DFT results

With r²SCAN on HSE06 geometries, we obtain for S replacing C complexed with vanadium replacing Si in 4H-silicon carbide (4H polytype, charge +2, spin 1/2, on the quasi-cubic site of C and the quasi-cubic site of Si, about Cs symmetry, nucleus: Si with 4 C at 1.86 to 1.90 Å, 3.23 Å from the atom with the most spin, mean of 2 alike) (remark: the isotropic part lacks core polarization) an isotropic hyperfine constant a(²⁹Si) of -7.65 MHz and a ²⁹Si anisotropic HFCC A_aniso (A∥ = A_iso + 2A_aniso) of -0.78 MHz.